Computed values

Crystal & Space group & Case & Method & Single-axis instantaneous local moment (frontier-band DMFT) [μB] \\
\hline
Ru2O5 (ruthenium oxide) & C2/c, monoclinic & u: 3.3, j: 0.33, bands: r2scan, kelvin: 600 & r2SCAN+DMFT on the frontier bands at 600 K with U = 3.3 eV and J = 0.33 eV & 2.83 \\
Al2VO5 (aluminum vanadium oxide) & Cmcm, orthorhombic & - & r2SCAN+DMFT on the frontier bands at 600 K & 1 \\
V2Si2O7 & P-1, triclinic & u: 4.6, j: 0.5, bands: r2scan, kelvin: 600 & r2SCAN+DMFT on the frontier bands at 600 K with U = 4.6 eV and J = 0.5 eV & 2 \\